Calculated properties

| formula | symmetry | case | theory | remark | result |
|---|---|---|---|---|---|
| Ta-segregated Cu(001)/TiN(001) coincidence interface | - | A = 0.83 nm² per solute, coincidence lattice of 13:9 surface meshes, azimuthal rotation 33.7°, TiN strained by 1.5% and 1.5% | RPBE | the same calculation in r2SCAN missed its lab check; an idealized interface, with no sites tried inside the TiN | Rice-Wang embrittlement energy per solute atom, signed negative for embrittlers and positive for cohesion enhancers, solute ending up on the Cu fracture surface 1.92 eV |
| indium zinc oxide (amorphous, 5 In per 1 Zn) | - | In atom (bonded to 6 O; 3.86 Å from the defect) at interstitial H (charge -1; as a hydroxyl; nearest metals Zn at 2.5 Å, Zn at 2.6 Å, In at 2.7 Å, In at 2.7 Å and In at 2.8 Å) | LAK on r2SCAN geometries | such values missed their lab check, which had only other elements; a learned potential made the glass; it may ionize in a larger cell; metals trap two of the electrons, and in HSE06 such forms are almost never as stable as charge +1 | C_Q (e²qQ/h) of ¹¹⁵In 134 MHz |
| TiSi | Pnma | Sc diffusion by exchange with a vacancy, on the Ti site, paired with a V_Ti, axes b < c < a | RPBE on r2SCAN geometries | the same calculation in r2SCAN missed its lab check | activation energy for diffusion with a frozen-in vacancy concentration 2.98 eV |
| SiH4 adsorbed on Co/Si-terminated CoSi(100) precovered with 1.9 (Cp) per nm² | - | 1.56 nm² cell | rev-vdW-DF2 | this method missed its lab check on clean surfaces | adsorption energy (negative values indicate binding) -1.15 eV |
| AlN | - | vacancy–B defect pair (V_N–B_Al), charge +2, spin 1/2, about Cs symmetry, nucleus: Al with 3 N at 1.82 to 1.83 Å, 3.45 Å from the atom with the most spin | r2SCAN on HSE06 geometries | the isotropic part lacks core polarization | ²⁷Al isotropic hyperfine coupling constant 11.3 MHz; ²⁷Al anisotropic hyperfine constant b (A∥ = a + 2b) 6.85 MHz |
| SiHCl2 adsorbed on Rh(100) | - | - | rev-vdW-DF2 | - | net adsorbate charge (Bader partitioning of the electron density) 0.13 e; ΔΦ (after minus before adsorption) at one adsorbate per 1.16 nm² -0.23 eV; top harmonic vibrational frequency of the adsorbed species 2115 1/cm |
| H-covered Si(100)-p(2×1) with all dimers doubly occupied (one H per dimer Si) | - | C atom (in C7H10Ru; bonded to H, 2 C and Ru; one of 4 alike) of the adsorbed product of the step Si-H* + Ru(EtCp)(dmpd) → Si-Ru(EtCp)* + Hdmpd (dmpd = 2,4-dimethylpentadienyl), areal coverage of 0.85 per square nanometer | HSE06 ΔSCF on r2SCAN+rVV10 geometries | not checked against measurements; the product may have lower forms | core-level C 1s binding-energy shift (relative to C bonded to H, 2 C and Ru in gaseous Ru(EtCp)(dmpd), C-C 1.43 Å, C-Ru 2.22 Å) -0.05 eV |
| isolated Fe adatom on Re(0001) at an A step (square microfacet) | - | - | RPBE | the same calculation in r2SCAN+rVV10 missed its lab check on barriers | activation energy for adatom hopping on the upper terrace 0.266 eV; Ea for hopping along the step foot 0.696 eV; interlayer diffusion barrier by the exchange (push-out) mechanism, from the upper step edge 0.713 eV; EES (exchange), descent saddle relative to terrace saddle 0.573 eV |
| indium gallium oxide (amorphous, 2 In per 1 Ga) | - | O atom (bonded to 4 In; 3.44 Å from the defect) at an O vacancy (charge 0; the missing O was bonded to 1 In and 2 Ga; nearest metals In at 1.5 Å, Ga at 1.9 Å, In at 3.2 Å, Ga at 3.2 Å and Ga at 3.4 Å) | DFT-r2SCAN | not checked against measurements; a learned potential made the glass; includes a lasting rearrangement of the glass; with the core hole its sign may differ | initial-state O 1s binding energy relative to the average for oxygen in the defect-free film 0.31 eV; O 1s BE shift (initial state only, same atom, defective minus pristine) -0.09 eV |
| rearranged configuration of F- and NH-bearing amorphous Si3N4 | - | one impact of a neutral 25 eV He atom, incident at 0° to the surface normal, trajectory 1.77 Å from H (height 0.7 Å above the top) and 1.30 Å from a top-level N, 0 K slab, depth zero at the host's highest atom and increasing inward | r2SCAN molecular dynamics | one trajectory, not a mean; a learned potential made the glass | projectile's kinetic energy 0.4 fs into the simulation 24.99 eV; projectile's kinetic energy 2.2 fs into the simulation 24.94 eV; projectile's kinetic energy 4.1 fs into the simulation 24.54 eV; projectile's kinetic energy 6 fs into the simulation 22.81 eV; projectile's kinetic energy 8.1 fs into the simulation 19.40 eV; projectile's kinetic energy 10.3 fs into the simulation 14.60 eV |
| TiN(100) (clean surface) | - | surface Ti atom (bonded to 5 N, and to Cl of the adsorbate; 0.1 Å above the adsorbate-free surface's top heavy atom; one of 2 alike) beside reacted SOCl2 (split into OS (on Ti) and 2 × Cl (on Ti)), areal coverage of 0.86 per square nanometer | PBEsol ΔSCF on r2SCAN+rVV10 geometries | its lab check passed, but had no case like this; its calibration, in a metal, may not carry over; other products may be lower | EB(Ti 2p3/2) (EF = 0, calibrated to one experimental line) 455.25 eV |
| clean (111) surface of iridium | - | band of the wag of CH2 bonded to two C (2 modes per cell) at the reacting site after the step Ru(EtCp)2 → C14H17Ru* + H* (Ru(EtCp)2 dissociates at a C-H bond of an ethyl's CH3), 1.0 nm² supercell | r2SCAN+rVV10 | such values missed their lab check in r2SCAN+rVV10; the product may have lower forms | ν̃_harm of the band's lowest-wavenumber component 1306 1/cm; highest harmonic frequency in the band 1328 1/cm |
| silver migration along a Σ5 [001](310) symmetric tilt grain boundary of bcc-Mo | - | - | DFT-r2SCAN | this method missed its lab check | substitutional silver energy relative to the most stable silver state there 0.00 eV; relative energy of the Ag interstitial or interstitialcy, referenced to the most stable Ag state there 1.88 eV |
| Zn on In's site beside a vacancy of Se in free-standing monolayer InSe | - | - | r2SCAN+rVV10 | such values missed their lab check | (+1/0) defect level above the top of the valence band 0.59 eV; (+1/0) defect level below the bottom of the conduction band 1.48 eV; Fermi-level position of the +1/0 charge-state transition, with the vacuum level as zero -5.68 eV; (0/−1) defect level above the top of the valence band 1.05 eV; (0/−1) defect level below the bottom of the conduction band 1.02 eV; Fermi-level position of the 0/-1 charge-state transition, with the vacuum level as zero -5.22 eV |
| Cl adatom on bare NiAl(110) | - | - | transition-state theory on RPBE with r2SCAN+rVV10's prefactor | the same calculation in r2SCAN+rVV10 missed its lab check on barriers | Γ_hop per path in the second easiest direction at 25 °C 2.2e+09 s⁻¹; Γ_hop per path in the second easiest direction at 100 °C 9.9e+09 s⁻¹; Γ_hop per path in the second easiest direction at 250 °C 5.5e+10 s⁻¹; Γ_hop per path in the second easiest direction at 400 °C 1.4e+11 s⁻¹ |
| hydroxylated α-cristobalite SiO2(101) (single silanols, 4.9 OH/nm²) | - | band of the C-H stretch of CH3 bonded to N (the lower in wavenumber of 2 such; 4 modes per cell) at the reacting site after the step O-SiMe3* + Sn(NMe2)4 → O-Sn(NMe2)3* + SiMe3(NMe2) (earlier: SiMe3(NMe2) binds at O-H and loses NMe2 as HNMe2), 1.6 nm² supercell | rev-vdW-DF2 | the product may have lower forms | average interatomic distance in the bonds that stretch 1.110 Å |
| wurtzite GaN | P63mc | Co on Ga's site, charge +1, spin 5/2, about C3v symmetry, nucleus: N with 1 Co at 1.91 Å and 3 Ga at 1.98 to 1.99 Å, 1.91 Å from the atom with the most spin, mean of 3 alike | DFT-HSE06 | - | a_iso(¹⁴N) 7.06 MHz; axial part b of the ¹⁴N hyperfine interaction (A∥ = a_iso + 2b) 2.01 MHz; ¹⁴N quadrupole coupling constant e²qQ/h 0.36 MHz; η 0.08; N↑ − N↓ in the atom's Voronoi cell 0.361 electrons; spin-up minus spin-down s occupation in the atom's PAW sphere 0.016 electrons |
| CH3N(CH2)CH3(ads) → CH3N(CH2)CH2(ads) + H(ads) on Al-terminated Ni2Al3(10-11) | - | - | rev-vdW-DF2 | - | C–H distance in the transition state, breaking bond 1.54 Å; ν‡ (magnitude of the imaginary frequency, fixed slab) 1389 1/cm; net Bader charge of the adsorbate at the transition state -1.69 e; zero-point energy correction to the forward activation energy -0.20 eV |
| CH3CH2CH2/ZrSi2(021) (c < a < b setting, Si-terminated) | - | - | optB88-vdW//rev-vdW-DF2 | the same calculation in rev-vdW-DF2 missed its lab check | formation energy referenced to gas-phase CH4 and H2 0.81 eV |
| Ge(100)-(2×1), with one OH and one H on each dimer, and every OH on the same side of the row | - | etch step (*Ge)2(*GeH)Ge(OH) + HCl(g) → (*Ge)2(*GeH)GeCl + H2O(g) (HCl replacing OH), at the Ge that starts bonded to O at 1.80, Ge at 2.44, Ge at 2.45 and Ge at 2.52 Å, whose 1.80 Å bond breaks, 1.28 nm² cell | rev-vdW-DF2//r2SCAN+rVV10 | not checked against measurements; a proton is already shared or passed in the adsorbed state | reactant adsorption energy (negative if bound) -0.82 eV |
| the reaction CH3CH(CH3)OH* → CH3C(CH3)OH* + H* on Ru(0001) precovered with 1.9 (Cp) per nm² | - | 1.59 nm² cell | optB88-vdW//rev-vdW-DF2 | the same calculation in rev-vdW-DF2 missed its lab check on clean surfaces' barriers; the clean surface's cell may differ in width | TS energy shift, covered minus clean surface, gas-referenced 0.31 eV |
| gallium zinc oxide (amorphous, 1 Ga per 1 Zn) | - | Ga atom (bonded to 4 O; 3.56 Å from the defect) at an O vacancy (charge +2; the missing O was bonded to 2 Ga and 1 Zn; nearest metals Zn at 2.5 Å, Ga at 2.9 Å, Ga at 2.9 Å, Zn at 2.9 Å and Ga at 3.1 Å) | DFT-r2SCAN | such values missed their lab check; a learned potential made the glass; includes a lasting rearrangement of the glass | nuclear quadrupole coupling constant C_Q of ⁷¹Ga 15.5 MHz; quadrupole asymmetry parameter η 0.34 |
| gaseous HfCl4(C2H4) | - | name: tetrachloro(ethylene)hafnium | CCSD(T)//ωB97X-D3(BJ) | not checked against measurements; DFT may falsely share the charge between the ion's pieces | adiabatic IE to a weakly bound cationic complex of fragments 9.95 eV |
| amorphous 5:1:6 indium-gallium-zinc oxide | - | Zn atom (neighbours O at 1.97, 2.01 and 2.01 Å; H at 1.66 Å; nearest metal Zn at 2.85 Å; 1.66 Å from the defect) at an O vacancy holding two H (charge 0; as two H on metals; the missing O was bonded to 4 Zn; nearest metals Zn at 1.9 Å, Zn at 1.9 Å, Zn at 1.9 Å, Zn at 2.2 Å and Ga at 3.5 Å) | HSE06 on r2SCAN geometries | such values missed their lab check; a learned potential made the glass | C_Q (e²qQ/h) of ⁶⁷Zn 33.7 MHz; quadrupole asymmetry parameter η 0.34 |
| TaSi2 | P6222 | free-standing 0.59 nm diameter [2-1-10] nanowire, 9 atoms per repeat, as Ta3Si6 | PBEsol on rescaled r2SCAN geometries | not checked against measurements; partly reconstructed from the ideal cut | per-atom excess energy E_exc vs. bulk (0 K) 1.435 eV/atom; excess energy per unit nominal surface area at 0 K 2.35 J/m² |
| reaction of MoI4 with SiHCl3 to form Mo(SiCl3)I3 and HI in the gas phase | - | - | PW6B95-D3(BJ)//ωB97X-D3(BJ) (ωB97X-V for some structures) | not checked against measurements | ΔH‡ (298 K, triplet path, vs. separated reactants) 112.1 kJ/mol |
| indium zinc oxide (amorphous, 2 In per 1 Zn) | - | Zn atom (bonded to 4 O at 1.94 to 2.01 Å), quenched, defect-free, sample ID 3 | DFT-r2SCAN | such values missed their lab check; a learned potential made the glass | C_Q (e²qQ/h) of ⁶⁷Zn 7.4 MHz; quadrupole asymmetry parameter η 0.69 |
| gas-phase DEA channel Cr(CO)5(OH2) + e⁻ → Cr(CO)5⁻ + H2O | - | - | B2GP-PLYP-D3(BJ)//ωB97X-D3(BJ) | not checked against measurements; spin-contaminated | thermochemical reaction threshold ΔE(0 K) -0.92 eV |
| GaAs | F-43m | manganese on the gallium site at the undissociated screw dislocation, Burgers vector 1/2⟨110⟩, line along ⟨110⟩, core structure: glide set, reconstructed with a double period, one defect per 16.0 Å of line | HSE06 on r2SCAN geometries | the same calculation in r2SCAN missed its lab check in Si | defect–dislocation binding energy for q = -1, positive for attraction 0.52 eV; defect–dislocation binding energy for q = 0, positive for attraction 0.75 eV |
| aqueous cleavage of the Ge-O bond of GeH(GeH3)2-OH (a cluster model of germanium) by water | - | in neat water with 3 additional explicit waters, associative route | ωB97M-V/C-PCM//B3LYP-D4 | this method missed its lab check | ΔGRC relative to isolated reactants (T = 25 °C) 22.8 kJ/mol; G(adduct intermediate) − G(separated reactants) at 25 °C 108.8 kJ/mol; G(product complex) − G(separated reactants) at 25 °C 20.5 kJ/mol |
| amorphous In-Zn oxide (In:Zn = 1:5) | - | Zn atom (bonded to 4 O; 3.08 Å from the defect) at interstitial H (charge +1; as a hydroxyl; nearest metals Zn at 2.2 Å, Zn at 2.4 Å, Zn at 2.5 Å, Zn at 2.6 Å and Zn at 3.0 Å) | DFT-r2SCAN | such values missed their lab check; a learned potential made the glass; includes a lasting rearrangement of the glass | C_Q (e²qQ/h) of ⁶⁷Zn 23.1 MHz; quadrupole asymmetry parameter η 0.76 |
| (0001) surface of fluorinated α-Al2O3, 10.2 F atoms/nm² | - | reaction Al(HCOO)* + F* + HCOOH(g) → Al(HCOO)2* + HF(g) at a top Al atom (originally bonded to 3 F and 3 O), surface: rebuilt, cell area: 1.37 nm² | rev-vdW-DF2//r2SCAN+rVV10 | not checked against measurements; the surface has many rebuilt forms, and lower ones may exist | reaction energy of ligand uptake -0.22 eV |